DFT results

At the HSE06 level, ferruccite (sodium borofluoride) (Cmcm) shows a theoretical VBM–CBM gap of 10.37 eV.